Calculated properties

ZnTlGaO4 (No. 160)
functional: PBEsol
remark: doubtful
directionally averaged hole effective mass (harmonic mean): 0.577 mₑ

Pb7Bi4Se13 (No. 12), +1% [100] uniaxial strain, lateral dimensions fixed
functional: LDA
directionally averaged hole effective mass (harmonic mean): 1.842 mₑ
energy relative to the unstrained structure: 0.606 meV per atom
uniaxial normal stress (compression negative): 0.705 GPa

zinc-blende CdTe
functional: GLLB-SC
directionally averaged hole effective mass (harmonic mean): 0.193 mₑ
measured: hole mass 0.72 m_e

ordered Ge1.5Si1.5N4 (No. 159)
functional: PBEsol
directionally averaged hole effective mass (harmonic mean): 1.390 mₑ